Computed values

## zircon-type hafnium silicate, hydrogen at an interstitial site complexed with silicon on the hafnium site, in its lowest form at each charge
r²SCAN results
remark: the supercell may bias an open shell's anisotropy; not checked against measurements
linear strain dependence of the formation energy under in-plane biaxial tension on (001), defect charge +2, Fermi level pinned at the valence band edge: 260 meV/%
strain derivative of the defect formation energy for uniaxial stress along [100] (tensile strain positive), charge state +2, E_F at the VBM, minimum over defect orientations: 43 meV/%
max. dE_f/dε over orientations (uniaxial stress ∥ [100], tensile ε > 0, q = +2, E_F = E_VBM): 204 meV/%

## sapphire (alumina), fluorine atom occupying an oxygen lattice site complexed with a carbon atom occupying an oxygen lattice site, in its lowest form at each charge
HSE results
remark: the spin is unsure; the supercell may bias an open shell's anisotropy; not checked against measurements
linear strain dependence of the formation energy under in-plane biaxial tension on (001), defect charge +1, Fermi level pinned at the valence band edge: -57 meV/%
strain derivative of the defect formation energy for uniaxial stress along [100] (tensile strain positive), charge state +1, E_F at the VBM, minimum over defect orientations: -24 meV/%
max. dE_f/dε over orientations (uniaxial stress ∥ [100], tensile ε > 0, q = +1, E_F = E_VBM): -16 meV/%

## disilicon dinitride oxide [Cmc21, No. 36], nitrogen vacancy defect complexed with a carbon atom occupying a nitrogen lattice site, in its lowest form at each charge
DD-r²SCAN results
remark: the supercell may bias an open shell's anisotropy; not checked against measurements
linear strain dependence of the formation energy under in-plane biaxial tension on (001), defect charge -1, Fermi level pinned at the valence band edge: 108 meV/%
rate of change of formation energy with axial tensile strain, stress applied along [100] only, charge -1, electron chemical potential at the valence band maximum: -3 meV/%

## monoclinic HfO2 [P21/c], F on O's site next to Zr on Hf's site, in its lowest form at each charge
HSE results
remark: the supercell may bias an open shell's anisotropy; not checked against measurements
strain derivative of the formation energy in charge state 0 under tensile biaxial strain in the (001) plane: -33 meV/%
∂E_form/∂ε for [100] uniaxial loading with free lateral relaxation, tensile strain positive, charge 0: -31 meV/%